Task: estimate the transition-state theory on optB88-vdW//r²SCAN+rVV10 result for the reaction Ru(dmbd)(CO)3 → Ru(dmbd)(CO)2* + CO (Ru(dmbd)(CO)3 = tricarbonyl(2,3-dimethylbutadiene)ruthenium) on β-Si₃N₄(0001) with 6.0 OH/nm² and 6.0 NH/nm² (1.50 nm² slab cell, gas phase at 10 Pa) (remark: not checked against measurements; the slab has a lower form; with estimated vibrations).
Answer: EA (Arrhenius) for volatile product desorption at 250 °C 0.15 eV and log10 of the first-order rate constant for desorption of the gaseous product in s⁻¹ at 250 °C 11.7

Q: What does DD-RSH-CAM give for an Oᵢ center in zinc-blende CdS (remark: a lower state may be missing; a charge may not be stable; this method missed its lab check)?
A: The lowest thermodynamically stable charge state is -2 e.

Q: What does HSE06-D3(BJ)//r²SCAN+rVV10 give for the reaction Cl* → Cl(g) (desorption of a radical) at a surface Si atom at a step's edge on H-covered 4H-SiC(0001̄) with bilayer steps, apart from the reacting sites (H bonded to a neighbouring Si, A = 2.62 nm² per cell) (remark: not checked against measurements)?
A: The desorption energy, ΔE_des is 4.95 eV.

Q: What does r²SCAN+rVV10 give for zinc blende AlN with Yb on 25% of the cation sites (stress-free, one quasi-random Al36Yb12N48 cell)?
A: The effective coordination number of aluminum is 4.0, the average bond length of Al is 1.914 Å, the effective coordination number of ytterbium is 4.0, the average bond length of Yb is 2.170 Å, the effective coordination number of nitrogen is 3.6 and the average bond length of N is 1.944 Å.

Q: What does PBEsol + transition-state theory with r²SCAN vibrations give for the Nb adatom on Al-terminated D022 Al3Nb(110) (ideal cut, lowest-energy termination) (remark: the same calculation in r2SCAN missed its lab check on pure metals' adatoms; its lowest form is Nb on Al's site plus Al adatom)?
A: The log10 of the defect diffusivity perpendicular to [1̄10] in cm²/s at 300 °C is -15.3, the common logarithm of the surface mass-transport product δD (cm³/s) across [1̄10] in stoichiometric material at 100 °C is -56.9, the common logarithm of the surface mass-transport product δD (cm³/s) across [1̄10] in stoichiometric material at 300 °C is -40.0 and the common logarithm of the surface mass-transport product δD (cm³/s) across [1̄10] in stoichiometric material at 400 °C is -35.3.

Q: What does TASK on r²SCAN+rVV10 geometries give for a shorted capacitor of wurtzite Al0.67Sc0.33N (0001) between Al(111) electrodes (8 cation planes thick, ordered alloy with zigzag chains of the rarer cation, fcc Al strained to fit the film, abrupt single-domain model, with 1/3 H added for each outermost cation at its top interface) (remark: not checked against measurements; an electrode reconstructed)?
A: The shift in the average of the top and bottom electron barriers on switching the polarization from down to up is -0.22 eV.

Q: What does ωB97M-V//r²SCAN+rVV10 give for the reaction Hf* + 4 F* + NH3(g) → Hf vacancy + HfF4(NH3)(g) at a top Hf atom (originally bonded to 6 F) on amorphous HfF₄ (1.39 nm² supercell) (remark: not checked against measurements; one site of one small amorphous model)?
A: The overall ΔE per removed atom is 1.94 eV.

Task: estimate the LAK on r²SCAN geometries result for an O atom (bonded to 3 Zn; 3.27 Å from the defect) at an O vacancy (charge +2; the missing O was bonded to 1 Ga and 3 Zn; nearest metals Ga at 2.1 Å, Zn at 2.4 Å, Zn at 2.4 Å, Zn at 2.6 Å and Zn at 2.9 Å) in amorphous In-Ga-Zn oxide (In:Ga:Zn = 1:3:6) (remark: such values missed their lab check; a learned potential made the glass; includes a lasting rearrangement of the glass).
Answer: ¹⁷O QCC (C_Q) 4.73 MHz

Q: What does ωB97M-V//ωB97X-D3(BJ) give for the gas-phase dissociative electron attachment e⁻ + GeH2Et2 → GeH2Et⁻ + C2H5 (remark: not checked against measurements)?
A: The thermochemical onset at 0 K is 1.69 eV.

Q: What does HSE06 (relaxed in HSE06) give for one added water molecule (whole or as two hydroxyls) in amorphous In-Zn oxide (In:Zn = 5:1) (at a site beside a void where it rests at charge 0 as two hydroxyls, with O bonded to Zn at 2.00 Å, In at 2.27 Å, In at 2.28 Å, and O bonded to Zn at 2.10 Å, In at 2.20 Å, In at 2.22 Å, Fermi level at the conduction band minimum, against water vapour) (remark: a learned potential made the glass; not checked against measurements, and a related check on crystals missed; without dispersion; one site in one model)?
A: The formation energy at charge 0 is -1.37 eV.

Q: What does B2GP-PLYP-D3(BJ)//ωB97X-D3(BJ) give for the gas-phase dissociative ionization e⁻ + RuCpEt(CO)2 → RuCp(CO)2⁺ + C2H5 + 2 e⁻ (remark: not checked against measurements)?
A: The thermochemical onset at 0 K is 9.24 eV.

Q: What does transition-state theory on optB88-vdW//r²SCAN+rVV10 give for bis(tert-butylimido)bis(dimethylamido)molybdenum adsorbed on a full inhibitor layer of aniline (bound by aniline → C6H6N* + ½ H2; 4.5 per nm²) on clean TiN(100) (1.78 nm² slab cell, gas phase at 10 Pa) (remark: not checked against measurements; its electronic state is in doubt; with estimated vibrations)?
A: The log10 of the equilibrium fractional coverage by the intact molecule at 250 °C, ignoring reactions is -7.6.

Task: estimate the DFT-r2SCAN result for the fcc Ir(111) / D022 Al3Nb(112) junction (bottom-to-top order, 13:3 surface-cell match, maximum strain 2.2%, 21° twist between close-packed rows of successive crystals) (remark: this method missed its lab check; an idealized interface).
Answer: work of adhesion of Al₃Nb on Ir 4.29 J/m^2

Task: estimate the r²SCAN+rVV10 result for a free-standing graphene sheet with one Br atom on it and a V6 pore (one missing hexagon) whose 6 edge atoms are replaced by O (remark: r2SCAN+rVV10 missed the one such barrier measured; the atom probably desorbs more easily than it passes).
Answer: energy barrier for passing through the sheet from the landing site 1.32 eV

Q: What does scalar-relativistic r²SCAN give for an isolated pair of neutral Ru and Ag atoms (lowest electronic state found, spin-unrestricted)?
A: The ⟨S²⟩ value at R = 0.8 Å is 3.76, the ⟨S²⟩ value at R = 0.9 Å is 3.76, the ⟨S²⟩ value at R = 1 Å is 3.76, the ⟨S²⟩ value at R = 1.1 Å is 3.76, the ⟨S²⟩ value at R = 1.2 Å is 3.76 and the ⟨S²⟩ value at R = 1.3 Å is 3.76.

Q: What does scalar-relativistic ωB97M-V give for an isolated neutral Pd–Xe atom pair (energies in the center-of-mass system, classical scattering by the repulsive branch of the lowest state identified) (remark: not checked against measurements)?
A: The transport cross section at 100 eV is 5.39 Å², the transport cross section at 300 eV is 3.56 Å², the transport cross section at 1000 eV is 2.03 Å² and the transport cross section at 3000 eV is 1.10 Å².

Task: estimate the r²SCAN ΔSCF result for an O atom (neighbours Ga at 1.83 Å (which has 4 O), Zn at 2.02 Å (4 O), In at 2.22 Å (5 O), In at 2.41 Å (6 O); 3.08 Å from the defect) at an O vacancy (charge +2; the missing O was bonded to 2 In, 1 Ga and 1 Zn; nearest metals Zn at 2.1 Å, In at 2.5 Å, In at 2.5 Å, Ga at 2.7 Å and In at 3.5 Å) in a-InGaZnO (In:Ga:Zn = 3:1:1) (remark: not checked against measurements; a learned potential made the glass; includes a lasting rearrangement of the glass; without the cell's charged background, about 0.2 eV higher per unit of positive charge).
Answer: XPS chemical shift ΔEb of the O 1s level relative to its mean in the defect-free film 0.38 eV

Q: What does r²SCAN with semicore states give for a Ga atom (bonded to 4 O at 1.84 to 1.86 Å) in a-InGaZnO (In:Ga:Zn = 1:3:2) (defect-free, melt-quenched sample 4) (remark: such values missed their lab check; a learned potential made the glass)?
A: The C_Q(⁷¹Ga) is 7.7 MHz.

Q: What does r²SCAN-D4//ωB97X-D3(BJ) give for the gas-phase dissociation RuH → Ru + H (remark: not checked against measurements; an atom's spin-orbit lowering may be too small)?
A: The 0 K bond dissociation energy is 2.70 eV.

Q: What does PBE0-D3(BJ)/SMD//B3LYP-D4 with no outer waters give for the aqueous conversion of [Hg(C3H3O4)(OH)(H2O)2] (distorted seesaw, singlet, ligand bound by 1 carboxyl O, protonated at carboxyl O) to [Hg(C3H3O4)(OH)(H2O)] (T-shaped, singlet, ligand bound by 1 carboxyl O, protonated at carboxyl O) (balanced by liquid water; ligand, in any protonation state: malonate) (remark: not checked against measurements)?
A: The standard free energy change ΔG° at 25 °C is -9.6 kJ mol⁻¹.

Q: What does r²SCAN+rVV10//rev-vdW-DF2 give for an adlayer of CHC on Si-terminated hexagonal MoSi2(10-11) (1.07 nm² cell) (remark: not checked against measurements; the surface itself rearranges)?
A: The average formation energy per adsorbed species at 8.4 per square nanometre, relative to CH₄ and H₂ in the gas phase is 3.49 eV, the average formation energy per adsorbed species at 9.4 per square nanometre, relative to CH₄ and H₂ in the gas phase is 3.63 eV, the average formation energy per adsorbed species at 12.2 per square nanometre, relative to CH₄ and H₂ in the gas phase is 3.88 eV and the average formation energy per adsorbed species at 14.1 per square nanometre, relative to CH₄ and H₂ in the gas phase is 4.10 eV.

Task: estimate the DFT-r2SCAN result for a nearest-neighbor Oᵢ–Oᵢ pair in cubic Y₂O₃ (space group Ia3̄) (lowest-energy structure taken separately for each charge) (remark: the pair may not be bound; the supercell may bias an open shell's anisotropy; not checked against measurements).
Answer: biaxial strain coefficient of the defect formation energy ((001) plane, tensile positive), lowest value over all orientations, charge state +2, Fermi energy at the valence-band edge -209 meV/%, maximum dE_f/dε over defect orientations for biaxial tensile strain in the (001) plane, q = +2, EF at the VBM -133 meV/%, minimum ∂E_form/∂ε over orientations, uniaxial tension along [110] with lateral relaxation, charge state +2, Fermi level at Ev -147 meV/% and max. dE_f/dε over orientations (uniaxial stress ∥ [110], tensile ε > 0, q = +2, EF = E_VBM) -11 meV/%

Q: What does B3LYP-D4/C-PCM with 12 explicit outer waters give for the water-solvated [Zn(C₄H₄O₄)(H₂O)₅] complex (octahedral, singlet, ligand bound by 1 carboxyl O; ligand, in any protonation state: succinate)?
A: The mean coordination bond length ⟨Zn–O(carboxyl)⟩ is 2.130 Å, the d_avg(Zn–OH₂) is 2.140 Å, the no. of H-bonds donated to outer H₂O is 7 and the number of H-bonds accepted by the solute from the outer waters is 7.

Task: estimate the RPBE//r²SCAN+rVV10 result for initially clean diamond(100)-(2×1) with symmetric dimers after adsorption of 11.9 F atoms per nm² (1.01 nm² supercell) (remark: r2SCAN+rVV10 missed its lab check on level shifts; r2SCAN+rVV10's magnetism here may be an artefact).
Answer: surface-modification-induced change in vacuum level relative to the electrostatic potential at the slab center 1.15 eV